First-principles data

According to r2SCAN+rVV10, dicarbonyl(cyclopentadienyl)cobalt adsorbed on a full inhibitor layer of butanethiol (bound by BuSH → C4H9S* + ½ H2; 5.7 per nm²), less one molecule per cell, on bare ruthenium(0001) (1.57 nm² of surface per supercell) (remark: it binds more strongly between the inhibitors) has a d(C_ads–Ru_surf), shortest of 3.19 Å, a vertical position of the precursor's Co atom relative to the topmost non-hydrogen atom of the unperturbed layer, positive above of -1.9 Å and a net charge of the adsorbed molecule by Bader charge analysis of -0.10 e.